Simulation summary

Experiment gives Al2O3 (phase not stated) a shear modulus of 148 GPa (ceramic). Experiment gives Al2O3 (rhombohedral, R-3c) a Young's modulus of 400 GPa (ceramic, 293 K). When Al$_{2}$O$_{3}$ (aluminum(III) oxide) (Cc) is calculated with DFT-r2SCAN, the rigidity modulus is 48 GPa and the Young's modulus is 124 GPa. When ZrNbO4 (P-421m) is calculated with DFT-r2SCAN, the rigidity modulus is 94 GPa and the Young's modulus is 248 GPa. We ran DFT-r2SCAN on ThOsTa$_{2}$O$_{3}$ (Cmme) and found that its rigidity modulus is 89 GPa and its Young's modulus is 233 GPa. When TaAu$_{2}$ (I4/mmm) is calculated with DFT-r2SCAN, the rigidity modulus is 37 GPa and the Young's modulus is 104 GPa. We ran r2SCAN+rVV10 on Ga$_{2}$TeSe$_{2}$ (Cc) and found that its rigidity modulus is 24 GPa and its Young's modulus is 59 GPa. We ran DFT-r2SCAN on Al$_{3}$O$_{5}$H (C2/c) and found that its rigidity modulus is 166 GPa and its Young's modulus is 405 GPa. When BiInSe$_{2}$ (C2/m) is calculated with r2SCAN+rVV10, the rigidity modulus is 12 GPa and the Young's modulus is 33 GPa. When PaVN$_{3}$ (Pnma) is calculated with DFT-r2SCAN, the rigidity modulus is 120 GPa and the Young's modulus is 310 GPa. We ran DFT-r2SCAN on SmCr$_{2}$Si$_{2}$ (P4/mmm) and found that its rigidity modulus is 87 GPa and its Young's modulus is 204 GPa. When Cd4Zn7CoMo12O48 (C2) is calculated with r2SCAN+U, the rigidity modulus is 3 GPa and the Young's modulus is 7 GPa. When Ta$_{2}$W$_{2}$O$_{9}$ (C2/m) is calculated with r2SCAN+U, the rigidity modulus is 54 GPa and the Young's modulus is 148 GPa. When InMoO$_{3}$ (P$\bar{1}$) is calculated with r2SCAN+U, the rigidity modulus is 45 GPa and the Young's modulus is 122 GPa.